OH-functionalized amorphous SiO2 at 4.1 OH/nm², etch step (*O)2SiF2 + H2O(g) + H2O(g) → (*O)SiF2(OH) + *OH + H2O(g) (H2O breaking the Si-O back bond, with a second H2O as the proton's relay; once the site has reacted with 1 HF), at the Si atom initially bonded to two F (1.57, 1.58 Å) and two O (1.60, 1.61 Å), 1.61 Å bond cleaved, 1.45 nm² surface cell by HSE06-D3(BJ)//r2SCAN+rVV10 with a ωB97M-V cluster correction (remark: not checked against measurements; one patch of a glass that a learned potential made; one site of one small amorphous model; the surface is metastable, as it has a lower form) → E(slab with both reactants co-adsorbed) − E(slab) − ΣE(isolated molecules) -1.37 eV, E(separated products) − E(separated reactants) -0.45 eV